Computed values

1. W3MoSe4Te4 [Pm], +2.4% uniaxial strain along [100]: rev-vdW-DF2 volume 23.5 Å³/atom
2. Sr2PbTi3O9 [P4/mmm], -1% biaxial strain in the (001) plane: DFT-r2SCAN strain normal to the (001) plane 0.700 %